DFT results

Compound; Symmetry; Functional; Cohesive energy by AFQMC per volume [eV/Å³]
BC2P; I-42d; derived from r²SCAN and from AFQMC on cohesion (with the RPA's size correction); 0.780
lithium zinc sulfide (Li₂ZnS₂); No. 156; derived from r²SCAN and from AFQMC on cohesion (with the RPA's size correction); 0.208